Relaxed structures from a DFT study of randomly placed interstitial O atoms in Ni2Al3 (P-3m1); 6.0 per 100 lattice sites, begun near sites of Ni, with those atoms pushed between the sites instead

They can include metastable forms, forms that only their symmetry keeps from distorting, and reference structures, such as a clean host or a free molecule. Many lattices were held, and may come from another functional. Learned potentials proposed many of the starting structures, and made any amorphous part.

A periodic cell (120 Al, 80 Ni and 12 O atoms), relaxed in PBEsol with the lattice free:
212
Lattice="4.0008 -6.9492 9.8512 9.9948 -3.4263 -9.8139 10.0437 10.4214 4.9068" pbc="T T T"
Al 11.978 -2.255 -8.112
Al 9.991 -1.123 -6.649
Al 15.791 2.483 -6.622
Ni 8.071 -2.3 -5.663
Ni 13.972 1.155 -5.681
Ni 11.983 -2.272 -5.634
Al 9.982 -3.542 -4.859
Al 11.96 0.008 -4.917
Al 14.106 3.43 -4.69
Ni 12.14 -4.549 -4.202
Ni 9.921 -1.131 -4.175
Ni 14.013 -1.106 -4.175
Ni 12.028 2.312 -4.188
Ni 17.944 5.714 -4.141
Al 10.048 -5.764 -3.276
Al 8.079 -2.476 -3.229
Al 11.918 -2.241 -3.221
Al 16.007 -2.128 -3.231
O 5.093 -0.569 -3.236
Al 10.074 1.203 -3.213
Al 13.941 1.189 -3.166
O 15.095 2.738 -3.195
Al 15.981 4.588 -3.166
O 9.127 -4.177 -3.051
Ni 18.154 3.494 -2.474
Ni 13.955 -3.351 -2.438
Ni 8.11 0.068 -2.332
O 10.918 -6.145 -1.68
Al 12.027 -4.645 -1.703
Al 6.001 -1.118 -1.714
Al 13.967 -1.042 -1.686
Al 8.047 2.443 -1.689
Al 12.004 2.378 -1.715
Al 14.052 5.795 -1.708
Al 8.014 -4.637 -1.603
Al 10.042 -1.16 -1.624
Al 16.005 2.349 -1.647
Al 18.077 5.848 -1.612
Ni 7.908 -2.272 -0.812
Ni 11.987 -2.348 -0.77
Ni 15.996 -2.311 -0.817
Ni 9.984 1.274 -0.765
Ni 18.013 1.263 -0.754
Ni 20.166 4.568 -0.841
Ni 13.994 -5.719 -0.702
Ni 4.005 -2.387 -0.75
Ni 6.123 1.154 -0.721
Ni 13.988 1.167 -0.68
Ni 16.039 4.647 -0.731
Ni 12.034 4.659 -0.725
Al 11.897 -6.837 -0.059
Al 16.018 0.028 -0.057
Al 15.975 -6.924 0.028
Al 13.988 -3.421 0.008
Al 18.01 -3.432 0.04
Al 4.027 0.021 -0.006
Al 11.912 -0.022 -0.034
Al 14.016 3.505 0.003
Al 18.036 3.619 0.031
Al 16.131 6.981 0.031
Al 9.932 -3.375 0.063
Al 8.118 -0.014 0.149
Al 10.027 3.53 0.057
Al 6.055 -3.516 0.206
Ni 13.968 -8.103 0.693
Ni 6.006 -1.129 0.696
Ni 18.064 -1.118 0.665
Ni 4.04 2.339 0.723
Ni 12.009 2.259 0.75
Ni 15.961 -4.552 0.813
Ni 11.992 -4.525 0.794
Ni 2.065 -1.136 0.756
Ni 13.962 -1.116 0.763
Ni 16.052 2.349 0.767
Ni 7.995 2.438 0.791
Ni 19.911 2.404 0.819
Ni 10.127 5.786 0.809
Ni 14.039 5.893 0.764
Al 16.024 -2.222 1.624
Al 13.936 -5.854 1.714
Al 10.104 -5.809 1.68
Al 17.893 -5.751 1.716
O 7.061 -4.066 1.702
Al 12.006 -2.264 1.683
Al 20.036 -2.259 1.737
Al 4.086 -2.231 1.703
Al 7.934 -2.24 1.724
O 9.078 -0.571 1.668
Al 6.005 1.108 1.711
Al 18.015 1.101 1.689
Al 9.964 1.17 1.721
Al 14.085 1.211 1.722
Al 21.991 1.216 1.681
Al 12.065 4.549 1.711
Al 15.987 4.631 1.678
Al 14.149 8.205 1.67
Al 12.01 -9.27 1.753
Al 8.001 4.808 1.761
Ni 12.094 6.99 2.255
Ni 13.975 -3.514 2.426
Ni 5.96 3.512 2.395
Ni 12.094 0.073 2.494
Ni 17.946 3.352 2.504
Ni 8.075 -6.999 2.574
Ni 15.995 6.897 2.659
Al 7.961 -4.57 3.228
Al 11.957 -4.631 3.244
Al 2.04 -1.071 3.197
Al 9.986 -1.128 3.207
Al 18.055 -1.065 3.198
Al 3.943 2.277 3.192
Al 8.043 2.326 3.216
Al 11.915 9.285 3.201
Al 10.074 -8.169 3.331
Al 15.988 -4.697 3.255
O 16.167 -1.371 3.274
Al 6.016 -1.159 3.284
Al 14.18 -1.172 3.258
Al 15.953 2.251 3.252
Al 12.04 2.39 3.272
Al 20.1 2.422 3.252
Al 13.992 5.698 3.268
O 8.3 5.815 3.323
Al 10.139 5.785 3.251
Ni 9.943 -5.712 4.104
Ni 3.951 -2.379 4.126
Ni 12.084 -2.269 4.112
Ni 6.033 1.253 4.138
Ni 16.05 4.602 4.111
Ni 6.037 -5.892 4.228
Ni 13.977 -5.733 4.202
Ni 8.098 -2.323 4.181
Ni 19.997 -2.248 4.194
Ni 14.014 1.101 4.194
Ni 10.036 1.219 4.191
Ni 18.037 1.225 4.204
Ni 22.014 1.23 4.245
Ni 12.004 4.638 4.236
Al 4.108 -0.011 4.843
Al 7.972 0.012 4.828
Al 11.987 7.015 4.84
Al 9.998 10.295 4.809
Al 11.927 -6.962 4.891
Al 10.049 -3.449 4.899
Al 16.063 -0.106 4.875
Al 11.969 -0.005 4.923
Al 20.047 0.057 4.941
Al 6.077 3.591 4.891
Al 7.943 6.796 4.854
Al 14.052 -3.433 4.994
Al 6.039 -3.342 5.004
Al 10.048 3.479 5.036
Al 14.053 3.456 4.972
Al 18.123 3.578 4.963
Al 8.12 -6.981 5.07
Ni 8.021 -4.607 5.636
Ni 8.007 2.333 5.649
Ni 11.986 -4.7 5.692
Ni 4.06 -4.613 5.673
Ni 9.935 -1.126 5.677
Ni 13.928 -1.121 5.713
Ni 18.113 -1.135 5.685
Ni 12.088 2.237 5.745
Ni 20.021 2.319 5.733
Ni 16.12 2.395 5.674
Ni 13.968 5.794 5.735
Ni 10.113 5.849 5.77
Al 10.063 8.197 6.487
Al 9.969 -5.773 6.644
Al 7.99 -2.383 6.65
Al 11.967 -2.374 6.599
Al 4.127 -2.333 6.603
Al 16.025 -2.287 6.578
O 6.093 -2.088 6.559
Al 18.056 1.096 6.645
Al 9.937 1.168 6.625
Al 14.087 1.165 6.588
Al 8.118 4.563 6.592
Al 12.05 4.59 6.644
Al 16.061 4.672 6.641
Al 6.038 -5.776 6.671
Ni 12.092 7.027 7.316
Ni 11.9 -0.057 7.359
Al 3.98 -4.645 8.102
Al 8.022 -4.637 8.137
Al 14.074 -1.117 8.143
Al 8.034 2.309 8.1
Al 16.019 2.287 8.145
Al 6.011 -1.188 8.18
Al 9.907 -1.179 8.15
O 14.882 0.724 8.188
Al 11.978 2.344 8.191
O 11.152 4.069 8.206
Al 10.134 5.685 8.192
Al 14.164 5.798 8.164
Ni 6.007 -5.825 9.135
Ni 7.989 -2.316 9.133
Ni 12.033 -2.191 9.115
Ni 10.062 1.113 9.122
Ni 18.02 1.17 9.076
Al 15.978 0.064 9.639
Al 10.017 -3.46 9.74
Al 10.111 3.534 9.794
Al 12.086 0.041 9.925
Al 14.001 3.485 9.934
Al 12.076 6.847 9.882
Ni 9.983 -1.2 10.608
Ni 12.003 2.292 10.598
Ni 16.113 2.307 10.614
Al 14.035 1.255 11.411
Al 12.01 2.409 13.02
O 13.905 2.125 13.092
